{"formula": "PdAg7", "sg": "Fm-3m", "xc": "DFT (LDA)", "formation energy [eV per atom]": 0.0}